| Formula | Case | Method | Remark | ¹⁷O quadrupolar coupling constant C_Q [MHz] |
|---|---|---|---|---|
| low-density amorphous InGaZnO$_4$ (5.24 g/cm³) | O atom (bonded to 2 Ga and 1 Zn; 2.81 Å from the defect) at an O vacancy (charge 0; the missing O was bonded to 1 Ga and 2 Zn; nearest metals Zn at 1.4 Å, Zn at 1.6 Å, Ga at 1.6 Å, Zn at 3.5 Å and Ga at 3.6 Å) | LAK on r²SCAN geometries | such values missed their lab check; a learned potential made the glass | 4.75 |